{"formula": "a free-standing (001) film of 6 cation layers cut from polar orthorhombic (Pca21) Hf0.5Zr0.5O2", "case": "polar axis c, Hf and Zr in alternate planes, 1×2 cell, with 2 × (OH⁻ added on the positive face and H⁺ added on the negative face), doped with 1 Ca for Hf and 1 O vacancy per 53 Å² cell, dopants in the outermost cation layer at the polarization's negative face", "xc": "LDA on r2SCAN+rVV10 geometries", "remark": "the same calculation in r2SCAN+rVV10 missed its lab check; includes a rearrangement of a face with the dopants in the middle", "segregation energy from the film's middle (negative if favorable) [eV per Ca]": -1.174}
{"formula": "free-standing (001) slab of polar orthorhombic (Pca21) HfO₂ with 6 cation layers", "case": "c as the polar axis, (1×2) cell, adsorbates: 2 OH⁻ (positive face) and 2 H⁺ (negative face), defects per 52 Å² cell: 1 Ca_Hf and 1 V_O, dopant site: outermost cation layer at the negative polar face", "xc": "PBEsol on r2SCAN+rVV10 geometries", "remark": "the same calculation in r2SCAN+rVV10 missed its lab check; includes a lasting rearrangement of the host with the dopants in the middle; includes a rearrangement of a face with the dopants in the middle", "segregation energy from the film's middle (negative if favorable) [eV per Ca]": -0.849}